First-principles data

Cd4MnS4Se(100) surface (space group I-4), 13.8 Å film | r2SCAN | surface energy: 0.80 J/m²
hafnium titanium oxide Hf2TiO6 (space group P4_2/mnm), (001) facet, 14.0 Å film | LDA (remark: doubtful: it includes the strain energy of another functional's geometry) | surface energy: 2.33 J/m²
FeCo4Ni8 intermetallic (space group C2/m), (100) facet, 11.6 Å film | HISS (remark: doubtful: it includes the strain energy of another functional's geometry) | surface energy: 1.15 J/m²
LaRhSn intermetallic (space group P-62m), (10-10) facet, 19.3 Å film | r2SCAN+SOC (remark: doubtful: it includes the strain energy of another functional's geometry) | surface energy: 1.10 J/m²
molybdenum cobalt silicide MoCoSi (space group F-43m), (110) facet, 7.8 Å film | LDA (remark: doubtful: it includes the strain energy of another functional's geometry) | surface energy: 2.37 J/m²
strontium hafnium sulfide Sr2HfS4 (space group Pbam), (100) facet, 14.6 Å film | PET-MAD-S 1.6 (machine-learned potential) | surface energy: 0.95 J/m²
Bi3Se2Te2(110) surface (space group C2/m), 12.5 Å film | r2SCAN+SOC (remark: doubtful: it includes the strain energy of another functional's geometry) | surface energy: 0.27 J/m²
UOs2 intermetallic (space group P6_3/mmc), (10-10) facet, 9.3 Å film | MACE-MPA-0 (machine-learned potential) | surface energy: 2.25 J/m²
TiAg2 intermetallic (space group P6/mmm), (10-11) facet, 4.5 Å film | HISS (remark: doubtful: it includes the strain energy of another functional's geometry) | surface energy: 1.10 J/m²
Pt4AgCu5 intermetallic (space group P4/mmm), (101) facet, 10.8 Å film | LDA (remark: doubtful: it includes the strain energy of another functional's geometry) | surface energy: 2.42 J/m²
Ta3W2Mo3 intermetallic (space group Immm), (100) facet, 4.8 Å film | PBEsol | surface energy: 3.79 J/m²
RaI4 (space group P-1), (100) surface, 5.8 Å film | PBEsol | surface energy: 0.13 J/m²
SrNiAl2 intermetallic (space group R3m), (11-20) facet, 10.5 Å film | r2SCAN | surface energy: 1.03 J/m²
yttrium nickel germanide YNiGe3 (space group Cmmm), (100) facet, 4.0 Å film | r2SCAN | surface energy: 1.22 J/m²
plutonium osmium silicide PuOs2Si2 (space group I4/mmm), (100) facet, 8.2 Å film | PBEsol | surface energy: 2.51 J/m²
magnesium cadmium mercury sulfide MgCdHgS3 (space group Imm2), (010) facet, 4.1 Å film | r2SCAN | surface energy: 0.38 J/m²
Fe2PdNi6 intermetallic (space group C2/m), (001) facet, 14.3 Å film | MACE-MPA-0 (machine-learned potential) | surface energy: 2.64 J/m²
SrZn3 (space group R-3m), (11-20) surface, 8.6 Å film | r2SCAN | surface energy: 0.84 J/m²
NiAgAl3 intermetallic (space group R3m), (11-20) facet, 8.5 Å film | LDA (remark: doubtful: it includes the strain energy of another functional's geometry) | surface energy: 1.34 J/m²
NbNi4 (space group Imma), (100) surface, 7.6 Å film | HSE06 (remark: doubtful: it includes the strain energy of another functional's geometry) | surface energy: 2.40 J/m²
ordered Mg0.5Cd0.5S0.75Te0.25(11-20) surface (space group R3m), 4.2 Å film | PBEsol | surface energy: 0.33 J/m²
V11Co intermetallic (space group Immm), (001) facet, 12.3 Å film | HSE06 (remark: doubtful: it includes the strain energy of another functional's geometry) | surface energy: 2.93 J/m²
HfRhAl intermetallic (space group Pnma), (100) facet, 12.6 Å film | r2SCAN | surface energy: 2.03 J/m²
Mn2Ga2Si (space group P-3m1), (0001) surface, 10.0 Å film | HSE06 (remark: doubtful: it includes the strain energy of another functional's geometry) | surface energy: 1.11 J/m²
RhCo (space group P4mm), (110) surface, 3.7 Å film | r2SCAN (remark: doubtful: it includes the strain energy of another functional's geometry) | surface energy: 2.24 J/m²
Ni4CuSn intermetallic (space group C2/m), (110) facet, 13.0 Å film | BEEF-vdW (remark: doubtful: it includes the strain energy of another functional's geometry) | surface energy: 1.84 J/m²
barium scandium iridium oxide BaScIrO6 (space group P312), (11-20) facet, 5.3 Å film | r2SCAN | surface energy: 0.70 J/m²
anti-rutile dititanium nitride(001) surface, 4.5 Å film | r2SCAN | surface energy: 2.82 J/m²
Ti2Pt2InBi intermetallic (space group I-42d), (110) facet, 8.8 Å film | r2SCAN+SOC (remark: doubtful: it includes the strain energy of another functional's geometry) | surface energy: 1.55 J/m²
Zr2CoGa intermetallic (space group P2_1/m), (010) facet, 7.5 Å film | LDA (remark: doubtful: it includes the strain energy of another functional's geometry) | surface energy: 2.04 J/m²
Mg2Au9 (space group C2/m), (001) surface, 6.2 Å film | r2SCAN | surface energy: 1.12 J/m²
sodium strontium cobalt oxide Na2SrCoO4 (space group I-4), (100) facet, 11.4 Å film | PET-OMat-S+D3(BJ) (machine-learned potential) | surface energy: 0.88 J/m²